Simulation summary

Experiment gives AlCu (C2/m) a formation enthalpy of -9.8 kcal/mol (298 K). Calculations on AlCu (space group P-1) with DFT (LDA) (remark: doubtful: it includes the strain energy of another functional's geometry) yield a formation energy per atom of -0.23 eV/atom.